- triclinic V3W(PO4)6 (P1): r²SCAN+U calculated bandgap 1.12 eV
- tetragonal Ti3Au2In (P4/mmm): r2SCAN calculated bandgap 0.00 eV
- monoclinic Cu2AmO2(PO4)2 (C2/m): HSE06 calculated bandgap 2.71 eV
- tetragonal TiV2B2 (P4/mbm): r2SCAN calculated bandgap 0.00 eV
- monoclinic BaSeO3 (P21/m): HSE06 calculated bandgap 5.28 eV
- tetragonal La4YSn3 (I4/mcm): r2SCAN calculated bandgap 0.00 eV
- tetragonal MnIn3Br5 (I4/mcm): HSE06 calculated bandgap 2.27 eV
- triclinic C4H10CaN8O6 (P-1): HSE06 calculated bandgap 2.87 eV
- orthorhombic Fr2PtPo2 (Immm): HSE06 calculated bandgap 1.25 eV
- NH4Fe(HCO2)Cl2 (C2/c): HSE06 calculated bandgap 3.68 eV
- PdAgAu (C2/m): HSE06 calculated bandgap 0.00 eV
- trigonal YAgCdCl6 (P-31c): HSE06 calculated bandgap 4.29 eV
- trigonal HgNb2Te4 (P3m1): HSE06 calculated bandgap 0.00 eV
- rhombohedral K4Pu3SbS8 (R-3m): r²SCAN+rVV10 calculated bandgap 0.86 eV
- triclinic C7H14MnO12 (P-1): HSE06 calculated bandgap 3.10 eV
- orthorhombic Na4Sr3As4 (Immm): HSE06 calculated bandgap 0.41 eV
- C4S6 (P21/c): HSE06 calculated bandgap 2.33 eV
- rhombohedral PbBi2Te2Se2 (R-3m): HSE06 calculated bandgap 0.73 eV
- orthorhombic Cr3Mn3B4 (Amm2): r2SCAN calculated bandgap 0.00 eV
- orthorhombic CsSmZnTe3 (Cmcm): HSE06 (remark: 4f levels left out) calculated bandgap 2.02 eV
- tetragonal Ba3Sn2 (P43212): r2SCAN calculated bandgap 0.64 eV
- monoclinic FeIF3 (P21/c): HSE06 calculated bandgap 2.03 eV
- tetragonal LiCaPdF6 (P42nm): HSE06 calculated bandgap 2.63 eV
- PSe (C2/m): HSE06 calculated bandgap 1.82 eV